DFT results

Within r²SCAN, 4H-SiC (P63mc) with In on 2.78% of the C sites (1.3×10²¹ cm⁻³) (periodic array of neutral dopants, site beside 4 Si (hexagonal), at the undoped r2SCAN lattice, site symmetry 3m, no spin-orbit coupling) (remark: not checked against measurements; another form is close in energy, and other methods may prefer it) is found to have a computed mean energy of the third-lowest minority-spin impurity band in the gap (above the valence band edge) of 2.02 eV, a computed bottom of the third-lowest minority-spin impurity band in the gap (above the valence band edge) of 1.65 eV, a computed top of the third-lowest minority-spin impurity band in the gap (above the valence band edge) of 2.31 eV, a filling of the third-lowest minority-spin impurity band in the gap of 36 %, a share on In of the third-lowest minority-spin impurity band in the gap of 31 % and a share on In's neighbors of the third-lowest minority-spin impurity band in the gap of 25 %.
the aqueous reaction HF + Si(OH)2(NHSiH3)(OP(O)(OH)2) → SiH3(NH2) + SiF(OH)2(OP(O)(OH)2) (undissociated molecules at 1 mol/L in pure water, no explicit solvent) was studied in ωB97M-V/SMD//B3LYP-D4 (remark: checked against only a few measurements; the continuum hydrates HF too weakly), where its free-energy change ΔG from reactants to products at 25 °C equals -62.4 kJ/mol and its change in electronic energy on reaction equals -48.9 kJ/mol.
the dissociation step *CCCHCHCC → *CHCHCC + *C2 on the (321) facet of Mo was studied in harmonic transition-state theory on rev-vdW-DF2 (remark: this method missed its lab check on barriers), where its log10 kf(200 °C) in s⁻¹ equals 4.2, its log10 kf(300 °C) in s⁻¹ equals 5.8, its log10 kf(400 °C) in s⁻¹ equals 6.9 and its log10 of the reverse rate constant in s⁻¹ at 300 °C, per site at unit coverages equals 1.0.
wurtzite Ga0.75Sc0.25N with Y on 12.5% of the cation sites (stress-free, one quasi-random Ga30Sc12Y6N48 cell, uniform polarization reversal through the layered hexagonal structure) was studied in r²SCAN (remark: the same calculation in r2SCAN+rVV10 missed its lab check; real films switch at far lower fields), where its intrinsic Ec from the steepest slope of the path (forward) equals 18.7 MV/cm and its intrinsic coercive field from the maximum slope of the switching path, backward equals 18.9 MV/cm.